Simulation summary

compound  symmetry  theory  remark  ΔH_mix relative to MgPd2Zn (I4/mmm) and MgAu2Zn (I4/mmm) [meV/atom]
Mg3Pd5AuZn3  #44  PBEsol  doubtful: the cell and its end members may not have kept one structure  1.765